DFT results

Calculations on monoclinic CaSnS2 (P2_1/m, no. 11) with r²SCAN with spin–orbit coupling (remark: The undoped crystal's own electrons and holes change the coefficient by 10 μV/K or more up to 10¹⁸ per cm³ at 900 K, and the second set's often at heavier doping and lower temperature too. Those values hang on the gap, and on giving electrons and holes the same relaxation time. r2SCAN usually makes a gap too narrow. HSE06 gives these bands a gap of 0.81 eV) yield an electrical conductivity per relaxation time σ/τ of the undoped material at room temperature of 1e-05 ×10¹⁸ per Ω m s, an electrical conductivity per relaxation time σ/τ of the undoped material at 600 K of 0.0096 ×10¹⁸ per Ω m s and an electrical conductivity per relaxation time σ/τ of the undoped material at 900 K of 0.11 ×10¹⁸ per Ω m s. With r²SCAN+U and HSE06, we obtain for tetragonal Li3UO4 (I4/mmm, no. 139) a position of the strongest infrared absorption band of 462 cm-1, a highest infrared intensity among the vibrational modes of 3101 km/mol, a total IR intensity of 6760 km/mol and a highest polar LO phonon frequency of 788 cm-1. With r²SCAN with spin–orbit coupling, we obtain for holes in trigonal K2TiF6 (potassium hexafluorotitanate(IV)) (P-3m1, no. 164) (remark: The holes are so heavy that they may hop rather than move in bands, which the calculation assumes) a max. power factor/τ (T = 300 K) of 16 ×10¹⁰ W/(m K² s), a max. power factor/τ (T = 600 K) of 18 ×10¹⁰ W/(m K² s) and a max. power factor/τ (T = 900 K) of 19 ×10¹⁰ W/(m K² s). With r2SCAN, we obtain for orthorhombic BaCuScSe3 (Cmcm, no. 63) a mean energy of the longitudinal polar phonons of 27 meV.